Simulation summary

| Formula | Space group | Method | Result |
|---|---|---|---|
| Sr₅PbTe₆ | P3̄1m | r2SCAN meta-GGA | elastic stiffness coefficient c33 71.82 GPa; elastic stiffness coefficient c44 26.05 GPa; Poisson's ratio ν_H in the Hill approximation 0.256; longitudinal sound velocity v_l (polycrystalline) 3.498 km/s; isotropic aggregate V_S 2.004 km/s; θ_D from the mean sound velocity 197.5 K |
| NbRu₅CuAl₅ | I4̄m2 | r2SCAN meta-GGA | elastic stiffness coefficient c33 344.6 GPa; elastic stiffness coefficient c44 115.3 GPa; Poisson's ratio ν_H in the Hill approximation 0.274; longitudinal sound velocity v_l (polycrystalline) 6.685 km/s; isotropic aggregate V_S 3.732 km/s; θ_D from the mean sound velocity 517.5 K |
| Ga₃N₂As | R32 | r2SCAN+rVV10 | elastic stiffness coefficient c33 19.07 GPa; elastic stiffness coefficient c44 0.77 GPa; Poisson's ratio ν_H in the Hill approximation 0.318 |
| Sc₅FeAg₄ | P4/mmm | DFT (PBEsol) | elastic stiffness coefficient c33 123.5 GPa; elastic stiffness coefficient c44 43.87 GPa; Poisson's ratio ν_H in the Hill approximation 0.340; longitudinal sound velocity v_l (polycrystalline) 4.731 km/s; isotropic aggregate V_S 2.331 km/s; θ_D from the mean sound velocity 295.8 K |